We ran hybrid DFT (HSE06) on Hf-site Ag in baddeleyite-type hafnium oxide (charge 0, spin 1/2, about C1 symmetry, nucleus: O with 1 Ag at 1.97 Å and 2 Hf at 2.09 to 2.12 Å, 2.76 Å from the atom with the most spin) and found that its ¹⁷O A_iso is -6.66 MHz, its anisotropic part b of the ¹⁷O hyperfine interaction (A∥ = a_iso + 2b) is -3.90 MHz, its ¹⁷O quadrupolar coupling constant C_Q is -7.12 MHz, its η is 0.41, its integrated spin magnetization in the atom's Voronoi volume is 0.021 electrons and its s contribution to the site's PAW-sphere spin magnetisation is 0.001 electrons.
When Zr-site Al adjacent to Zr-site Sc in baddeleyite (zirconia) (charge -1, spin 1/2, about C1 symmetry, nucleus: O with 1 Al at 1.86 Å and 2 Zr at 2.04 to 2.16 Å, 2.66 Å from the atom with the most spin) is calculated with r2SCAN on HSE06 geometries (remark: this charge is never the stable one; in a test radical the isotropic part was over 25% off the all-electron value), the ¹⁷O A_iso is -9.32 MHz and the anisotropic part b of the ¹⁷O hyperfine interaction (A∥ = a_iso + 2b) is -7.91 MHz.
We ran PBEsol on HSE06 geometries on Al-site Ge adjacent to O-site N in sapphire (alumina) (charge -1, spin 1/2, about C1 symmetry, nucleus: O with 3 Al at 1.82 to 1.95 Å and 1 Ge at 2.21 Å, 2.21 Å from the atom with the most spin) (remark: this charge is never the stable one) and found that its ¹⁷O A_iso is -50.9 MHz, its anisotropic part b of the ¹⁷O hyperfine interaction (A∥ = a_iso + 2b) is -8.48 MHz, its ¹⁷O quadrupolar coupling constant C_Q is 2.19 MHz and its integrated spin magnetization in the atom's Voronoi volume is 0.058 electrons.
When Zr-site Al adjacent to Zr-site La in ordered Hf0.5Zr0.5O2 in Pc, #7 (polar orthorhombic phase, Hf and Zr in alternate (001) planes, charge -1, spin 1/2, about C1 symmetry, nucleus: O with 2 Zr at 2.06 to 2.15 Å and 1 Hf at 2.13 Å, 2.65 Å from the atom with the most spin) is calculated with PBEsol on HSE06 geometries (remark: this charge is never the stable one), the ¹⁷O A_iso is -4.58 MHz, the anisotropic part b of the ¹⁷O hyperfine interaction (A∥ = a_iso + 2b) is -8.66 MHz, the ¹⁷O quadrupolar coupling constant C_Q is 1.16 MHz and the integrated spin magnetization in the atom's Voronoi volume is 0.055 electrons.
When Co on Ti's site in tetragonal SrTiO3 in I4/mcm (charge -2, spin 3/2, about Ci symmetry, nucleus: O with 1 Ti at 1.81 Å, 1 Co at 2.05 Å and 4 Sr at 2.70 to 2.79 Å, 2.05 Å from the atom with the most spin, mean of 6 alike) is calculated with DD-PBE0 on HSE06 geometries (remark: some of the distortion may be the host's own), the ¹⁷O A_iso is -16.2 MHz, the anisotropic part b of the ¹⁷O hyperfine interaction (A∥ = a_iso + 2b) is -2.25 MHz, the ¹⁷O quadrupolar coupling constant C_Q is -0.67 MHz and the integrated spin magnetization in the atom's Voronoi volume is 0.042 electrons.
We ran hybrid DFT (HSE06) on Si-site P adjacent to H in an interstitial position in hafnium silicate in I41/amd, #141 (charge -1, spin 1/2, about C1 symmetry, nucleus: O with 1 P at 1.70 Å and 2 Hf at 2.10 to 2.11 Å, 1.7 Å from the atom with the most spin) (remark: this charge is never the stable one) and found that its ¹⁷O A_iso is -31.3 MHz, its anisotropic part b of the ¹⁷O hyperfine interaction (A∥ = a_iso + 2b) is -10.6 MHz, its ¹⁷O quadrupolar coupling constant C_Q is -3.71 MHz, its η is 0.49, its integrated spin magnetization in the atom's Voronoi volume is 0.071 electrons and its s contribution to the site's PAW-sphere spin magnetisation is 0.004 electrons.
When Ga-site Mg adjacent to Ga-site Sn in monoclinic gallium oxide (charge +1, spin 1/2, on the Ga site with 6 O at a mean 2.00 Å and the Ga site with 6 O at a mean 2.00 Å, about C1 symmetry, nucleus: O with 2 Ga at 1.81 to 1.82 Å and 1 Mg at 1.98 Å, 2.89 Å from the atom with the most spin) is calculated with PBEsol on HSE06 geometries, the ¹⁷O A_iso is -5.30 MHz, the anisotropic part b of the ¹⁷O hyperfine interaction (A∥ = a_iso + 2b) is -13.8 MHz, the ¹⁷O quadrupolar coupling constant C_Q is 4.32 MHz and the integrated spin magnetization in the atom's Voronoi volume is 0.089 electrons.
When Ti-site Y adjacent to Ti-site Y in anatase titanium dioxide (charge -1, spin 1/2, about C1 symmetry, nucleus: O with 3 Ti at 1.91 to 2.01 Å, 2.59 Å from the atom with the most spin) is calculated with r2SCAN on HSE06 geometries (remark: in a test radical the isotropic part was over 25% off the all-electron value), the ¹⁷O A_iso is -16.5 MHz and the anisotropic part b of the ¹⁷O hyperfine interaction (A∥ = a_iso + 2b) is -10.4 MHz.
We ran hybrid DFT (HSE06) on B on Mg's site next to F on O's site in MgO in Fm-3m (charge +1, spin 1/2, about Cs symmetry, nucleus: O with 6 Mg at 2.10 to 2.12 Å, 3.0 Å from the atom with the most spin) and found that its ¹⁷O A_iso is -7.27 MHz, its anisotropic part b of the ¹⁷O hyperfine interaction (A∥ = a_iso + 2b) is -0.39 MHz, its ¹⁷O quadrupolar coupling constant C_Q is 0.40 MHz, its η is 0.00, its integrated spin magnetization in the atom's Voronoi volume is 0.002 electrons and its s contribution to the site's PAW-sphere spin magnetisation is 0.001 electrons.
When In-site Cr in cubic indium oxide (charge +2, spin 1/2, on the In site with 6 O at a mean 2.19 Å, about C2 symmetry, nucleus: O with 1 Cr at 1.82 Å and 3 In at 2.32 to 2.36 Å, 1.82 Å from the atom with the most spin, mean of 2 alike) is calculated with r2SCAN on HSE06 geometries (remark: in a test radical the isotropic part was over 25% off the all-electron value), the ¹⁷O A_iso is -3.03 MHz and the anisotropic part b of the ¹⁷O hyperfine interaction (A∥ = a_iso + 2b) is -8.33 MHz.
We ran hybrid DFT (HSE06) on Zn-site Ag adjacent to Zn-site Ga in zinc oxide (charge +1, spin 1/2, about C1 symmetry, nucleus: O with 3 Zn at 1.93 to 1.99 Å and 1 Ag at 2.08 Å, 2.08 Å from the atom with the most spin) and found that its ¹⁷O A_iso is -21.4 MHz, its anisotropic part b of the ¹⁷O hyperfine interaction (A∥ = a_iso + 2b) is -23.8 MHz, its ¹⁷O quadrupolar coupling constant C_Q is -1.87 MHz, its η is 0.42, its integrated spin magnetization in the atom's Voronoi volume is 0.140 electrons and its s contribution to the site's PAW-sphere spin magnetisation is 0.004 electrons.